| crystal | space group | case | theory | result |
|---|---|---|---|---|
| triclinic Mo<sub>2</sub>V<sub>2</sub>S<sub>7</sub>Se | P1 | - | GAM | electronic DOS in a window of about ±0.4 eV centered on the Fermi energy 0.572 states/eV per atom |
| monoclinic titanium molybdenum silicide (TiMoSi<sub>4</sub>) | C2/m | (100)-oriented surface, 13.5 Å slab | HSE06 | electronic DOS in a window of about ±0.2 eV centered on the Fermi energy 0.402 states/eV per atom |
| trigonal niobium sulfide (NbS) | P3m1 | Zr<sub>Nb</sub> center, site fraction 1/18 | r2SCAN+D3(BJ) | substitution energy -1.40 eV |
| trigonal Hf<sub>2</sub>TaS<sub>5</sub>Te | P3m1 | P<sub>S</sub> center (site 4 of 5), site fraction 1/20 | rVV10 | electronic DOS in a window of about ±0.4 eV centered on the Fermi energy 0.403 states/eV per atom |